First-principles data

When Pt(PF3)3(ads) on PtSi(011) (b < a < c setting) with outermost Si layer is calculated with r2SCAN+rVV10//rev-vdW-DF2 (remark: the same calculation in rev-vdW-DF2 missed its lab check), the ΔEf [Pt(s), HF(g), PH3(g), H2(g) reference] is -7.64 eV.

When Si on Mo's site in 2H-MoS2 (space group P63/mmc) is calculated with r2SCAN+rVV10 (remark: the spin is unsure), the no. of unpaired e⁻ (charge -1) is 1, the no. of unpaired e⁻ (charge -2) is 0.0 and the local magnetic moment on the Si atom in charge state -1, within its PAW sphere is 0.01 Bohr magnetons.

We ran HSE06 on the β-Ga2O3 (-312) twin boundary (remark: from thin grains and few k-points, so it can be tenths of an eV off; the two grains' band edges are offset, which narrows the gap; a lower structure may exist) and found that its calculated Eg is 3.70 eV, its highest occupied level relative to the bulk valence band maximum is -0.02 eV and its lowest empty level relative to the bottom of the bulk conduction band is -0.13 eV.

When the reaction O-SiH2I* + H2O → O-SiH2(OH)* + HI (co-reactant's ligand exchange; following O-H* + SiH2I2 → O-SiH2I* + HI; the grafted Si is bonded to one O of the surface) on hydroxylated α-cristobalite SiO2(101) with 4.9 single silanols per nm² (surface cell area 1.63 nm²) is calculated with r2SCAN+rVV10 (remark: the saddle covers only part of the step), the zero-point vibrational energy (ZPVE) correction to the barrier height, measured from the adsorbed state is 0.01 eV and the ZPE correction to the transition state energy, referenced to the separated reactants is 0.13 eV.